Computed values

Calculations on BaVN₃ [Cmcm] with DFT-LDA yield a density of states within about 0.4 eV of the Fermi level of 0.224 states/eV per atom.
With DFT-LDA, we obtain for VW₂MoSi₈ [P4/mmm] a density of states within about 0.4 eV of the Fermi level of 0.230 states/eV per atom.
With HSE12s, we obtain for L10 AgPd (superlattice period 1 + 1) a density of states within about 0.4 eV of the Fermi level of 0.288 states/eV per atom.
With HSE06 hybrid DFT, we obtain for BaYLi2 [P4/mmm] a density of states within about 0.4 eV of the Fermi level of 0.986 states/eV per atom and a highest zone-centre vibration of the computed cell of 283.6 cm⁻¹.
With GGA-PBEsol, we obtain for ScTiZr₆Cu₄ [I4mm] (+2.4% biaxial strain parallel to (001)) a density of states within about 0.4 eV of the Fermi level of 0.795 states/eV per atom, an energy relative to the unstrained cell of 8.483 meV/atom and a mean in-plane stress, positive in tension of 3.065 GPa.
With HSEsol+SOC, we obtain for Zr₃AgAu₅Al₃ [Imm2] a density of states within about 0.4 eV of the Fermi level of 0.266 states/eV per atom.
With HSE06 hybrid DFT, we obtain for W₄AlB [I422] a density of states within about 0.4 eV of the Fermi level of 0.410 states/eV per atom, a highest zone-centre vibration of the computed cell of 528.3 cm⁻¹ and an energy of mixing from W2B and W2Al in the I4/mcm structure of 103.9 meV/atom.
Calculations on Au₃Pd [Fmmm] with r2SCAN meta-GGA yield a density of states within about 0.4 eV of the Fermi level of 0.299 states/eV per atom and a highest zone-centre vibration of the computed cell of 165.4 cm⁻¹.
Calculations on TiHfTaGe₆ [P2] with optPBE-vdW yield a density of states within about 0.4 eV of the Fermi level of 0.354 states/eV per atom and an energy of mixing from TiTa2Ge6 and TiHf2Ge6 in the C222 structure of -4.745 meV/atom.
With vdW-DF-cx, we obtain for YC₂ [Cmmm] (remark: doubtful: the cells may differ in a second way, such as a distortion that only some of them made, so their differences needn't come from the stated change) a density of states within about 0.4 eV of the Fermi level of 0.319 states/eV per atom.
With r2SCAN meta-GGA, we obtain for LaPt₃Al₂ [P6/mmm] a density of states within about 0.4 eV of the Fermi level of 0.404 states/eV per atom.
With HISS, we obtain for NbSn₃S₈ [P3̄m1] (at 1 GPa) a density of states within about 0.4 eV of the Fermi level of 0.249 states/eV per atom.
Calculations on LaCo₂PtAl₂ [Cccm] with WC yield a density of states within about 0.4 eV of the Fermi level of 0.831 states/eV per atom.
With HSE12s, we obtain for WNi₃ [R3̄m] a density of states within about 0.4 eV of the Fermi level of 0.319 states/eV per atom, a spin polarisation near the Fermi level of -21.40 % and a largest spin moment on one atom of 1.389 μB.
With HSE06 hybrid DFT, we obtain for Sr₃LaO₄ [C2/m] a density of states within about 0.4 eV of the Fermi level of 0.189 states/eV per atom and a highest zone-centre vibration of the computed cell of 377.8 cm⁻¹.
With r2SCAN-L, we obtain for Sr₃NbSn₂O₉ [P3̄m1] (with the lattice vectors of Ba₃NbSn₂O₉) a density of states within about 0.4 eV of the Fermi level of 0.312 states/eV per atom.